Calculated properties

At the level of a mean-field microkinetic model on RPBE//rev-vdW-DF2 (worse than guessing on published processes), Ti(C6H6)2/SiH3Cl thermal ALD of Ti5Si3 (Ti(C6H6)2 dosed first) on Si/Ti-terminated Ti5Si3(0001) (doses: 10 Pa for 2 s then 100 Pa for 10 s, with 5 s purges) (remark: this model missed its lab check; growth from the precursor alone may be false; the model has no sink for the precursor's carbon, so any that stays limits growth; no growth of Ti5Si3, with solid SiC favoured; that may be false, as this functional puts deposition too far uphill) shows a net number of Si atoms deposited per unit area per cycle at 400 °C of 0.00 atoms/nm² and a net number of Ti atoms deposited per unit area per cycle at 400 °C of 0.00 atoms/nm².
At the level of a mean-field microkinetic model on optB88-vdW//rev-vdW-DF2 (worse than guessing on published processes), thermal atomic layer deposition of TiSi2 on the Si-terminated C49-TiSi2(021) surface, indexed with a < c < b, from Ti(CH3CH(CH3)O)4 followed by SiH3Cl (doses: 10 Pa for 2 s then 100 Pa for 10 s, with 5 s purges) (remark: this model missed its lab check; growth from the precursor alone may be false; the model has no sink for the precursor's carbon, so any that stays limits growth; saturation is unsure, as dense layers rebuild the surface; no growth of TiSi2, with solid SiC favoured; that may be false, as this functional puts deposition too far uphill) shows a net number of Si atoms deposited per unit area per cycle at 100 °C of 0.00 atoms/nm², a net number of Ti atoms deposited per unit area per cycle at 100 °C of 0.00 atoms/nm², a net number of Si atoms deposited per unit area per cycle at 200 °C of 0.00 atoms/nm², a net number of Ti atoms deposited per unit area per cycle at 200 °C of 0.00 atoms/nm², a net number of Si atoms deposited per unit area per cycle at 300 °C of 0.00 atoms/nm² and a net number of Ti atoms deposited per unit area per cycle at 300 °C of 0.00 atoms/nm².
According to a mean-field microkinetic model on r2SCAN+rVV10//rev-vdW-DF2 (worse than guessing on published processes), thermal ALD of WSi2 on Si-terminated tetragonal WSi2(112) from WCl6, then SiH3Cl (doses: 10 Pa for 2 s then 100 Pa for 10 s, with 5 s purges) (remark: this model missed its lab check; some by-products' volatility is assumed; saturation is unsure, as dense layers rebuild the surface; no growth of WSi2; that may be false, as this functional puts deposition too far uphill) has a net number of Si atoms deposited per unit area per cycle at 300 °C of 0.00 atoms/nm².
At the level of a mean-field microkinetic model on rev-vdW-DF2 (worse than guessing on published processes), thermal ALD of MoSi2 on Si-terminated tetragonal MoSi2(112) from Mo(N(CH3)2)4, then SiHCl3, then H2 (doses: 10 Pa for 2 s then 100 Pa for 10 s then 100 Pa for 10 s, with 5 s purges) (remark: this model missed its lab check; growth from the precursor alone may be false; the model has no sink for the precursor's carbon, so any that stays limits growth; no growth of MoSi2, with solid Si3N4 favoured; that may be false, as this functional puts deposition too far uphill) shows a net number of Si atoms deposited per unit area per cycle at 100 °C of 0.0058 atoms/nm².